* gas-phase oxidative-addition pathway from Ni(CO)<sub>3</sub> + PH<sub>3</sub> to NiH(PH<sub>2</sub>)(CO)<sub>3</sub>: ωB97X-D3(BJ) (remark: a species has a lower, rearranged form) Hirshfeld charge on Ni in the product -0.04 e
* a-InGaO (In:Ga = 1:1), O atom (bonded to 1 In and 2 Ga; 3.46 Å from the defect) at an O vacancy (charge +2; the missing O was bonded to 1 In and 2 Ga; nearest metals Ga at 1.9 Å, Ga at 2.1 Å, In at 2.4 Å, In at 3.4 Å and In at 3.6 Å): r²SCAN (remark: such values missed their lab check; a learned potential made the glass) oxygen-17 quadrupolar coupling C_Q 4.58 MHz, asymmetry parameter η of the electric field gradient tensor 0.37
* amorphous indium gallium zinc oxide with an atomic ratio of In:Ga:Zn = 2:1:2, O atom (bonded to 3 In and 1 Zn; 3.60 Å from the defect) at interstitial H (charge -1; as H on metal; nearest metals Zn at 1.7 Å, Zn at 1.7 Å, In at 3.2 Å, In at 3.2 Å and Zn at 3.5 Å): HSE06 on r2SCAN geometries (remark: such values missed their lab check; a learned potential made the glass; usually not the lowest form at this charge) oxygen-17 quadrupolar coupling C_Q -2.84 MHz
* pristine monoclinic HfO<sub>2</sub>(-111), N atom (bonded to 3 Si, and to Hf of the surface) of intact adsorbed trisilylamine, θ = 0.76 nm⁻²: HSE06 ΔSCF on r2SCAN+rVV10 geometries (remark: not checked against measurements; at best metastable, as a reacted form is lower) XPS chemical shift of N 1s vs. N bonded to 3 Si in SiH<sub>3</sub>(NSi<sub>2</sub>H<sub>6</sub>)(g) -0.57 eV
* self-trapped holes (a peroxide at charge +2) in amorphous Ga-Zn oxide (Ga:Zn = 1:5): HSE06 (relaxed in HSE06) (remark: a learned potential made the glass; not checked against measurements, and a related check on crystals missed) site-to-site standard deviation of the +2/0 thermodynamic transition level (sites at the valence band edge) 0.20 eV, site-to-site standard deviation of the +2/+1 thermodynamic transition level (sites at the valence band edge) 0.43 eV, standard deviation σ of the height of the (+2/0) defect transition level above the valence band edge, over sites at the VB top 0.21 eV, standard deviation σ of the height of the (+2/+1) defect transition level above the valence band edge, over sites at the VB top 0.44 eV
* α-Ti in P63/mmc, Pt on Ti's site next to a vacancy of Ti, in the lowest form on its migration path: r²SCAN (remark: a rival form or path lies close; the same calculation in PBEsol missed its lab check) lowest eigenvalue of the elastic dipole tensor (positive for lattice expansion) -10.4 eV, intermediate eigenvalue of the elastic dipole tensor (positive for lattice expansion) -8.0 eV, largest principal value of the elastic dipole tensor (positive for lattice expansion) -5.0 eV
* a-GaZnO (Ga:Zn = 5:1), Zn atom (bonded to 4 O; 3.26 Å from the defect) at an O vacancy (charge 0; the missing O was bonded to 3 Ga; nearest metals Ga at 1.5 Å, Ga at 1.5 Å, Ga at 2.0 Å, Ga at 3.2 Å and Zn at 3.3 Å): LAK on r2SCAN geometries (remark: such values missed their lab check; a learned potential made the glass) ⁶⁷Zn quadrupolar coupling constant C_Q -16.6 MHz
* H at an interstitial site in amorphous In-Ga-Zn oxide (In:Ga:Zn = 2:3:1 at. ratio), sample #8 (174 atoms), Fermi level at the CBM, relative to ½H<sub>2</sub>: HISS (remark: a learned potential made the glass; the activation energy is too high, to judge by measurements) combined formation (lowest) and long-range migration energy, E<sub>f</sub> + E<sub>b</sub>, in the +1 charge state 0.76 eV
* gaseous GeH3(CF3), name: (trifluoromethyl)germane: binary-encounter-Bethe (BEB) theory on G0W0 levels//ωB97X-D3(BJ) (remark: not checked against measurements) k<sub>iz</sub> (Maxwellian, T<sub>e</sub> = 2 eV) 6.7e-17 m³/s, k<sub>iz</sub> (Maxwellian, T<sub>e</sub> = 3 eV) 8.3e-16 m³/s, k<sub>iz</sub> (Maxwellian, T<sub>e</sub> = 5 eV) 7.4e-15 m³/s, k<sub>iz</sub> (Maxwellian, T<sub>e</sub> = 10 eV) 4.9e-14 m³/s
* reaction Al(CH3)3* → Al(CH3)2* + CH3* on Al-terminated γ-TiAl(110) precovered with 4.4 N(CH3)2 per nm², slab cell with a surface area of 1.37 nm²: rev-vdW-DF2 (remark: this method missed its lab check on clean surfaces' barriers; the saddle has no imaginary mode on a rigid slab; the layer rearranges into a higher form than its reference, and a lower one may exist) apparent activation barrier, referenced to the gas-phase reactant 0.97 eV
* a-GaZnO (Ga:Zn = 1:2), Ga atom (neighbours O at 1.81, 1.88 and 1.90 Å; nearest metal Zn at 2.55 Å; 2.13 Å from the defect) with the most spin in its sphere at an O vacancy holding one H (charge 0; as H on metal; the missing O was bonded to 2 Ga and 1 Zn; nearest metals Zn at 1.6 Å, Ga at 1.9 Å, Ga at 2.1 Å, Zn at 3.1 Å and Zn at 3.5 Å): HSE06 on r2SCAN geometries (remark: not checked against measurements; a learned potential made the glass; this method's Ga and In couplings were 30 to 70% too small in two measured radicals; the isotropic part lacks core polarization; this form is never the stable one in HSE06) isotropic ⁶⁹Ga hyperfine interaction A<sub>iso</sub> 2112 MHz, principal hyperfine parameter A<sub>ii</sub>(⁶⁹Ga), smallest by absolute value 2025 MHz, principal ⁶⁹Ga hyperfine coupling constant of intermediate magnitude 2033 MHz, principal ⁶⁹Ga HFCC (largest in magnitude) 2279 MHz
* C-site O near the boundary between SiO<sub>2</sub> and polar-face 4H-SiC, 6.2 Å inside 4H-SiC from interface 2, where its C face (000-1) meets SiO<sub>2</sub>, site bonded to 4 Si: r²SCAN (remark: one site in one model; shallow levels aren't counted) stable charge state in the p-type limit (E<sub>F</sub> at the top of the 4H-SiC valence band) 2 e, defect charge state with the Fermi level at the conduction band edge of 4H-SiC 0.00 e
* beta-Si<sub>3</sub>N<sub>4</sub>, scandium substitutional on silicon, charge 0, spin 1/2, about Cs symmetry, nucleus: Si with 4 N at 1.66 to 1.77 Å, 3.61 Å from the atom with the most spin, mean of 2 alike: HSE (remark: the isotropic part lacks core polarization) weakest principal silicon-29 hyperfine coupling 3.34 MHz, ²⁹Si principal hyperfine coupling constant (intermediate in magnitude) 4.07 MHz, largest-magnitude principal value of the ²⁹Si hyperfine tensor 4.36 MHz
* normal-density amorphous SiO<sub>2</sub> generated by bond switching, reaction Si-O + HCl → Si-Cl + H-O of one molecule with one Si-O bond, for one 1.63 Å Si–O bond selected for low product energy, attacked Si coordinated by 4 O, leaving O by 2 Si, Si–O–Si angle 130°: rev-vdW-DF2 on r2SCAN+rVV10 geometries (remark: barely checked against measurements; the glass is a bond-switching model; probably about 0.2 eV too low, to judge by coupled cluster on molecules) TS energy (relative to the isolated molecule and bare glass) 0.84 eV, activation energy relative to the molecule's lowest-energy state next to the bond 1.10 eV
* SnF4(001), ligand transfer F* + BCl3 → Cl* + BFCl2, which hands Cl to a top Sn atom (originally bonded to 6 F; already with 1 Cl in place of as many F), 1.65 nm² cell: RPBE//r2SCAN+rVV10 (remark: not checked against measurements; the product has a lower form) energy of the separated products relative to the separated reactants 0.48 eV, reaction energy of the product desorption step -0.34 eV
* GeSe<sub>2</sub> (amorphous), reaction Ge-Se + HF → Ge-F + H-Se of one molecule with one Ge-Se bond, single reaction site picked for a low TS: breaking bond 2.56 Å, first shell of attacked Ge 2 Se, first shell of leaving Se 2 Ge, angle at leaving atom 111°: r2SCAN+rVV10 (remark: barely checked against measurements; a learned potential made the glass; other bonds change too; probably about 0.2 eV too low, to judge by coupled cluster on molecules) TS energy (relative to the isolated molecule and bare glass) 0.35 eV, activation energy relative to the molecule's lowest-energy state next to the bond 0.50 eV